formula	symmetry	system	theory	remark	result
ordered W0.5Mo0.5O3	R3m	+2% uniaxial strain along [0001], other dimensions held	r²SCAN	-	strain energy 3.464 meV/atom; uniaxial stress (tension positive) 3.854 GPa
Ir3Ga2Al	P4/mmm	+0.75% biaxial strain in the (001) plane	GGA-PBEsol	-	strain energy 1.794 meV/atom; direction-averaged in-plane stress σip (positive for tension) 2.531 GPa
Mg2SiO4	Fd-3m	-3.6% biaxial strain in the (001) plane	optPBE-vdW	-	strain energy 31.43 meV/atom; direction-averaged in-plane stress σip (positive for tension) -15.21 GPa
Al2Te5	Cmc2_1	-1% biaxial strain in the (001) plane	LDA	-	strain energy 1.156 meV/atom; direction-averaged in-plane stress σip (positive for tension) -0.606 GPa
2H-CuAlO2	P6_3/mmc	-2.4% biaxial strain in the (11-20) plane	r²SCAN	-	strain energy 18.95 meV/atom; direction-averaged in-plane stress σip (positive for tension) -13.26 GPa
K3ScCl6	R-3	+1.6% uniaxial strain along [0001]	MACE-MPA-0 (machine-learned potential)	-	strain energy 0.430 meV/atom; uniaxial stress (tension positive) 0.270 GPa
AlInGa2As3Sb	Amm2	+4.5% biaxial strain in the (001) plane, other dimensions held	GGA-PBEsol	-	strain energy 38.85 meV/atom; direction-averaged in-plane stress σip (positive for tension) 4.904 GPa
H6O2ICl	R3m	-3% biaxial strain in the (0001) plane, other dimensions held	optB88-vdW	doubtful: it relaxed to a cell whose proportions differ from the given one's by over 8%	strain energy 5.064 meV/atom; direction-averaged in-plane stress σip (positive for tension) -2.200 GPa
Mg2Pb3S5	R-3m	+2% uniaxial strain along [1-100], other dimensions held	r²SCAN	-	strain energy 2.694 meV/atom; uniaxial stress (tension positive) 1.832 GPa
LiAuH2	R-3m	-3% uniaxial strain along [11-20]	vdW-DF2	-	strain energy 1.459 meV/atom; uniaxial stress (tension positive) -1.128 GPa
SrCr2C2	I4/mmm	-1% biaxial strain in the (001) plane	HSE06	doubtful	strain energy 2.725 meV/atom; direction-averaged in-plane stress σip (positive for tension) -3.003 GPa
Mg2ZnN2	I4/mmm	-2.4% biaxial strain in the (100) plane	SevenNet-l3i5+D3(BJ) (machine-learned potential)	-	strain energy 13.92 meV/atom; direction-averaged in-plane stress σip (positive for tension) -8.198 GPa
Ba2GeSe4	Ama2	-1.6% biaxial strain in the (001) plane	r²SCAN	-	strain energy 2.239 meV/atom; direction-averaged in-plane stress σip (positive for tension) -0.695 GPa
Sb4Se3	R-3m	+2% uniaxial strain along [1-100], other dimensions held	rVV10	-	strain energy 2.954 meV/atom; uniaxial stress (tension positive) 1.557 GPa
Nb2PtAl3	Cmmm	+1% biaxial strain in the (001) plane	PET-OMAD-S (machine-learned potential)	-	strain energy 2.199 meV/atom; direction-averaged in-plane stress σip (positive for tension) 2.213 GPa
HfS2	R-3m	+0.5% uniaxial strain along [0001]	SevenNet-l3i5+D3(BJ) (machine-learned potential)	-	strain energy 0.081 meV/atom; uniaxial stress (tension positive) 0.237 GPa
Ga3AlPN3	Pm	+1.6% uniaxial strain along [100]	SG4	-	strain energy 2.786 meV/atom; uniaxial stress (tension positive) 4.368 GPa
SnPbGe4S2Te4	Cm	-1.5% biaxial strain in the (001) plane	PET-OMAD-S (machine-learned potential)	-	strain energy 1.777 meV/atom; direction-averaged in-plane stress σip (positive for tension) -0.732 GPa
ordered Sn0.6Si0.3Ge0.1	R3m	+0.5% uniaxial strain along [11-20]	r²SCAN	-	strain energy 0.128 meV/atom; uniaxial stress (tension positive) 0.345 GPa
HgTe	P42/mnm	+1% biaxial strain in the (001) plane	LDA	-	strain energy 0.932 meV/atom; direction-averaged in-plane stress σip (positive for tension) 0.464 GPa
K2CaIBr3	Cm	+1% uniaxial strain along [010]	GGA-PBEsol	-	strain energy 0.301 meV/atom; uniaxial stress (tension positive) 0.283 GPa
Sn2TaNbO7	Cm	+3% uniaxial strain along [001]	r²SCAN	-	strain energy 2.869 meV/atom; uniaxial stress (tension positive) 2.112 GPa
ordered Sc0.5Al0.5N	I4_1/amd	+1.5% biaxial strain in the (001) plane	GGA-PBEsol	-	strain energy 5.120 meV/atom; direction-averaged in-plane stress σip (positive for tension) 5.551 GPa
KMg4SbBi2	P4/mmm	+0.8% uniaxial strain along [001]	r²SCAN	-	strain energy 0.215 meV/atom; uniaxial stress (tension positive) 0.270 GPa
Cs2SeF2Cl4	I4/mmm	+1.5% uniaxial strain along [110]	LDA	-	strain energy 0.361 meV/atom; uniaxial stress (tension positive) 0.329 GPa
TeS2	P-3m1	+1.5% biaxial strain in the (0001) plane	rev-vdW-DF2	-	strain energy 3.474 meV/atom; direction-averaged in-plane stress σip (positive for tension) 1.496 GPa
ordered In0.25Ga0.75N	Amm2	+2% biaxial strain in the (001) plane	PET-OMAD-S (machine-learned potential)	-	strain energy 6.158 meV/atom; direction-averaged in-plane stress σip (positive for tension) 3.870 GPa
ceria (CeO2)	-	+1.5% biaxial strain in the (111) plane	r²SCAN	-	strain energy 3.808 meV/atom; direction-averaged in-plane stress σip (positive for tension) 3.309 GPa
ScGa2AlN4	P-4m2	-2% biaxial strain in the (110) plane	r²SCAN	-	strain energy 7.156 meV/atom; direction-averaged in-plane stress σip (positive for tension) -4.806 GPa
ordered Ga0.25Al0.75N	P-43m	-0.75% biaxial strain in the (111) plane	GGA-PBEsol	-	strain energy 1.991 meV/atom; direction-averaged in-plane stress σip (positive for tension) -3.666 GPa
epsilon-InSe	P-6m2	+0.8% uniaxial strain along [0001]	r2SCAN+D3(BJ)	-	strain energy 0.155 meV/atom; uniaxial stress (tension positive) 0.208 GPa
MnFe2Ni	I4/mmm	-1% biaxial strain in the (001) plane	PET-OMat-S (machine-learned potential)	-	strain energy 1.652 meV/atom; direction-averaged in-plane stress σip (positive for tension) -2.310 GPa